{"formula": "RuIr₂Si₂", "sg": "P-3m1, trigonal", "case": "(0001) slab, 10.2 Å thin film", "xc": "r2SCAN", "surface energy [J/m2]": 2.21}
{"formula": "NaO", "sg": "Cmce, orthorhombic", "case": "(110) slab, 10.7 Å thin film", "xc": "HSE06", "mean distance to the nearest neighbour [Å]": 1.889, "distance between the film's outermost nuclei [Å]": 9.336, "shortest distance between two atoms [Å]": 1.490}
{"formula": "Fe2AgS3", "sg": "Cmce", "xc": "mBEEF", "remark": "doubtful: it includes the strain energy of another functional's geometry", "formation energy [eV/atom]": -0.17}
{"formula": "HfZrAg", "sg": "P4/mmm, tetragonal", "xc": "PET-MAD-S 1.6 (machine-learned potential)", "lowest optical phonon at the zone centre (negative if imaginary) [cm⁻¹]": 67.84}